Simulation summary

Cl_i in Si2Zr (space group Cmcm) (most stable configuration, Cl on the site of a displaced Si atom, 2 Zr and 7 Si neighboring Cl, host Si left off lattice positions) was studied in r2SCAN meta-GGA (remark: rough, from a coarse k-mesh), where its defect relaxation volume equals 23.5 Å3.
Within r2SCAN meta-GGA, the (F_O–F_O) defect complex in sinoite (N2OSi2) (most stable configuration of each charge state) (remark: the pair may not be bound; not checked against measurements) is found to have a relaxation volume for q = -2, E_F at the VBM of -6.7 Å3, a V_rel (q = -2, E_F = CBM) of -28.0 Å3, a strain derivative of the defect formation energy, dE_f/dε, for biaxial tension in the (001) plane, q = -2, E_F at the VBM of 216 meV/% and a dE^f/dε under [100] uniaxial tension, charge state -2, E_F = E_V of 153 meV/%.
The (Hf_Ga–Zn_Ga) defect complex in monoclinic Ga2O3 (most stable configuration of each charge state) was studied in DD-r2SCAN (remark: not checked against measurements), where its relaxation volume in charge state 0 equals 11.6 Å3, its dE_f/dε for biaxial strain in the (001) plane, tension positive, q = 0 equals -193 meV/% and its formation energy change per unit tensile strain under [100] uniaxial stress, defect charge 0 equals -44 meV/%.
Within r2SCAN meta-GGA, Al_i in zircon (O4SiZr) (in the most stable geometry along its diffusion pathway) (remark: not checked against measurements) is found to have a relaxation volume for q = +3, E_F at the VBM of 9.0 Å3 and a V_rel (q = +3, E_F = CBM) of 22.2 Å3.
Within HSEsol, Pd_Zn in wurtzite OZn (space group P63mc) (most stable configuration of each charge state) (remark: not checked against measurements) is found to have a relaxation volume for q = +1, E_F at the VBM of 6.6 Å3, a V_rel (q = +1, E_F = CBM) of 8.9 Å3, a strain derivative of the defect formation energy, dE_f/dε, for biaxial tension in the (001) plane, q = +1, E_F at the VBM of -84 meV/% and a dE^f/dε under [100] uniaxial tension, charge state +1, E_F = E_V of -23 meV/%.
Li on Mg's site next to Li on Mg's site in MgO (space group Fm-3m) (in its lowest form at each charge) was studied in HSE06 hybrid DFT (remark: not checked against measurements), where its relaxation volume in charge state 0 equals 1.2 Å3.
Within r2SCAN meta-GGA, B on Si's site next to interstitial Li in alpha-quartz SiO2 (space group P3221) (in its lowest form at each charge) (remark: not checked against measurements) is found to have a relaxation volume in charge state 0 of -8.8 Å3, a dE_f/dε for biaxial strain in the (001) plane, tension positive, q = 0 of 22 meV/%, a lowest slope of formation energy vs. tensile strain among defect orientations, uniaxial stress along [100], charge 0 of -3 meV/% and a strain sensitivity of the defect formation energy under [100] uniaxial tensile stress, signed maximum over orientations (q = 0) of 15 meV/%.
Within r2SCAN meta-GGA, diffusion of interstitial O in MoP (space group P-6m2) (at the energy maximum along the (001) in-plane migration path, 1 P and 2 Mo around O) (remark: rough, from a coarse k-mesh) is found to have a defect relaxation volume of 12.7 Å3.
Within r2SCAN meta-GGA, O_i in N3Nb4 (space group I4/mmm) (a further low-energy defect structure, 6 Nb adjacent to the O atom, which lies 2.07 Å from the closest ideal Nb site) (remark: rough, from a coarse k-mesh) is found to have a defect relaxation volume of 4.0 Å3.
Within HSE06 hybrid DFT, the (In_Ge–S_Ge) defect complex in diamond-cubic Ge (space group Fd-3m) (most stable configuration of each charge state) is found to have a relaxation volume for q = +1, E_F at the VBM of 11.1 Å3, a V_rel (q = +1, E_F = CBM) of 19.2 Å3, a strain derivative of the defect formation energy, dE_f/dε, for biaxial tension in the (001) plane, q = +1, E_F at the VBM of -65 meV/%, a dE_f/dε for uniaxial stress ∥ [110] (ε > 0 in tension, q = +1, E_F = E_VBM, min. over orientations) of -36 meV/% and a formation energy change per unit tensile strain under [110] uniaxial stress, highest value over orientations, q = +1, E_F at the valence band maximum of -28 meV/%.
The (Si_Al–V_Al) defect complex in zinc blende AlAs (space group F-43m) (most stable configuration of each charge state) was studied in DD-r2SCAN (remark: the spin is unsure; not checked against measurements), where its relaxation volume in charge state 0 equals -11.7 Å3, its biaxial strain coefficient of the defect formation energy ((001) plane, tensile positive), lowest value over all orientations, charge state 0 equals 20 meV/%, its biaxial strain coefficient of the defect formation energy ((001) plane, tensile positive), highest value over all orientations, charge state 0 equals 80 meV/%, its lowest slope of formation energy vs. tensile strain among defect orientations, uniaxial stress along [110], charge 0 equals -19 meV/% and its strain sensitivity of the defect formation energy under [110] uniaxial tensile stress, signed maximum over orientations (q = 0) equals 46 meV/%.
The (Ta_Hf–H_i) defect complex in ferroelectric orthorhombic HfO2 (most stable configuration of each charge state) was studied in HSE06 hybrid DFT (remark: not checked against measurements), where its relaxation volume in charge state 0 equals -1.3 Å3, its dE_f/dε for biaxial strain in the (001) plane, tension positive, q = 0 equals 20 meV/% and its formation energy change per unit tensile strain under [100] uniaxial stress, defect charge 0 equals 26 meV/%.